First-principles data

Compound; System; Functional; Remark; q_TS(Sr) of the reacting atom (Bader) [e]; q_TS(O) of the reacting atom (Bader) [e]; q_TS(S) of the reacting atom (Bader) [e]; q_TS(Cl) of the reacting atom (Bader) [e]
tetragonal SrTiO3(001) (clean, SrO-terminated); etch step SOCl2(g) → Cl (on 4 Sr) + SOCl (on 1 O and 3 Sr), with the surface's Ti-O, Sr-O, Sr-O and Sr-O parted (SOCl2 breaking its S-Cl bond), cell area 1.21 nm²; r2SCAN+rVV10; "the saddle covers only a later part of the step; the saddle may be that of another motion"; 1.62; -1.39; 2.35; -0.83